Simulation summary

Q: What does PBEsol give for LuV (space group R-3m) (on the lattice of ScV) (remark: doubtful)?
A: The density of states at the Fermi level is 1.325 states/eV per atom and the mean Fermi velocity is 3.817 10⁵ m/s.

Q: What does r2SCAN give for PbGe (lead germanide) (space group P63/mmc, No. 194) (at a pressure of 4.5 GPa)?
A: The density of states at the Fermi level is 0.517 states/eV per atom.

Q: What does LDA give for Te (space group Pm-3m) (-2.4% biaxial strain in the (001) plane) (remark: doubtful)?
A: The density of states at the Fermi level is 0.554 states/eV per atom.

Task: estimate the PBE+D3(BJ) result for TiReS2Se2 (space group P-6m2, No. 187) (at a pressure of 6 GPa) (remark: doubtful).
Answer: density of states at the Fermi level 0.701 states/eV per atom